monoclinic P21/c HfO₂ with 6.25% cation-site Mg doping and 3.12% of O sites vacant for charge compensation, zero stress, one Hf₃₀Mg₂O₆₂ special quasirandom structure (SQS) | r2SCAN+rVV10 | unit-cell angle β 99.3 degrees | V per cation 34.16 Å^3
Ba-Ta co-doped m-Hf₀.₅Zr₀.₅O₂ (P21/c), 6.25 cat% Ba and 12.5 cat% Ta, zero stress, one Hf₁₃Zr₁₃Ta₄Ba₂O₆₄ special quasirandom structure (SQS) | r2SCAN+rVV10 (remark: the monoclinic phase is strongly distorted) | unit-cell angle β 98.3 degrees | V per cation 35.88 Å^3
monoclinic P21/c HfO₂ doped with 6.25% Ti on the cation sites, +1% biaxial strain relative to the polar phase's (001) plane, lowest-energy orientation for this phase, one Hf₃₀Ti₂O₆₄ SQS cell | r2SCAN+rVV10 | unit-cell angle β 99.1 degrees | V per cation 34.12 Å^3 | mean in-plane stress (tensile positive) 4.0 GPa
P21/c-phase ZrO₂ with an uncompensated oxygen-vacancy concentration of 3.12% of oxygen sites, relaxed lattice, Zr₃₂O₆₂ simulation cell | r2SCAN+rVV10 | unit-cell angle β 99.0 degrees | V per cation 34.92 Å^3